{"formula": "Hf(N(CH3)2)3(NH)(ads) → Hf(N(CH3)2)3(ads) + NH(ads) on the Hf/N-terminated HfN(100) surface", "xc": "harmonic transition-state theory on r²SCAN+rVV10//rev-vdW-DF2", "remark": "the same calculation in rev-vdW-DF2 missed its lab check on barriers", "log10(k_f/s⁻¹) at 200 °C": -10.4, "log10(k_f/s⁻¹) at 300 °C": -6.4, "log10(k_f/s⁻¹) at 400 °C": -3.6, "log10 k_b (s⁻¹ per site, unit coverages) at 300 °C": 9.6}
{"formula": "BH3* + I* → BH2* + HI* over Mo(321) at an I precoverage of 6.3 per nm²", "case": "in-plane cell area 1.11 nm²", "xc": "harmonic transition-state theory on RPBE//rev-vdW-DF2", "remark": "the barrier may be too high, as the path starts above the reactants' lowest state; the layer rearranges into a higher form than its reference, and a lower one may exist", "log10 of the forward rate constant in s⁻¹ at 200 °C, per site at unit coverages": -9.3, "log10 of the forward rate constant in s⁻¹ at 300 °C, per site at unit coverages": -5.3, "log10 of the forward rate constant in s⁻¹ at 400 °C, per site at unit coverages": -2.5}